Simulation summary

Task: estimate the DFT-r2SCAN result for Ti-doped 4H-SiC (P6₃mc, 1.3×10²¹ cm⁻³, 2.78% of C sites substituted) (periodic neutral impurity centers of C1h symmetry, pseudo-cubic site with a first shell of 4 Si, pristine r2SCAN lattice vectors, non-SOC calculation) (remark: not checked against measurements).
Answer: calculated mean energy of the lowest Ti d level in the gap (above the valence band edge) 1.17 eV, calculated bottom of the lowest Ti d level in the gap (above the valence band edge) 0.90 eV, calculated top of the lowest Ti d level in the gap (above the valence band edge) 1.41 eV, filling of the lowest Ti d level in the gap 100 % and share on Ti of the lowest Ti d level in the gap 46 %